Simulation summary

Formula & Space group & System & Method & Remark & Result \\
\hline
Zr2Ti2CrN5 & Immm & +4.5% uniaxial strain along [100] & DFT (PBEsol) & - & lattice constant a 3.217 Å; lattice constant b 4.336 Å; lattice constant c 15.13 Å; density 6.298 g/cm³; mean distance to the nearest neighbour 2.152 Å; shortest distance from Cr to its first shell of neighbours 2.168 Å \\
orthorhombic GaBAsSb & Pmm2, orthorhombic & uniaxial [100] strain of +3% & DFT (PBE) & doubtful & density of states within about 0.2 eV of the Fermi level 0.053 states/eV per atom \\